RPBE ΔSCF on r²SCAN+rVV10 geometries gives a surface Co atom (bonded to 9 Co, and to 2 C and Co of the adsorbate; 0.3 Å above the adsorbate-free surface's top heavy atom) beside the adsorbed product of the step CCTBA → CO* + C11H10Co2O5* (CCTBA dissociates at its Co-C bond) on bare Co(0001) surface (at a coverage of 1.19/nm²) (remark: its lab check passed, but had no case like this; its calibration, in a metal, may not carry over; the product may have lower forms; about the mean of a spin-split line) a core-level Co 2p3/2 binding energy (from the Fermi level, calibrated to one measured line) of 777.95 eV.